Calculated properties

When monoclinic Ag$_2$U$_3$S$_8$ in C2/m is calculated with r2SCAN+rVV10 shifted to the HSE06 gap, the computed onset above band gap is 0.08 eV, the onset of direct absorption at 10 per μm is 0.46 eV, the direct absorption at 589 nm is 14 per μm and the efficiency of an ideal solar cell 0.5 μm thick by direct absorption is 6.3 %.
We ran r2SCAN with HSE06 band edges on a substitutional Sb impurity at the Ge site in cubic Hf$_3$GeO$_8$ in P-43m (in the growth that favours it most) and found that its formation energy with Fermi level at valence band top (charge +1) is -2.11 eV, its formation energy with Fermi level at valence band top (charge 0) is 2.27 eV and its formation energy with Fermi level at valence band top (charge -1) is 6.42 eV.